First-principles data

crystal, symmetry, system, method, remark, "equilibrium activation energy for diffusion by the W vacancy mechanism, relative to its most stable site (W-rich limit) [eV]", "Q (V_W mechanism, equilibrium, C-rich, from the most stable site) [eV]"
tungsten monocarbide (WC), #187, "solute Pd atoms, rich limits set by the pure elements or spontaneous vacancies, ignoring other compounds", PBEsol on r²SCAN geometries, the same calculation in r2SCAN missed its lab check, 9.90, 9.40
W2C, P-31m, "dissolved Bi, rich limits set by the pure elements or spontaneous vacancies, ignoring other compounds", optB86b-vdW on r²SCAN geometries, the same calculation in r2SCAN missed its lab check; this route is in doubt, 3.64, 3.56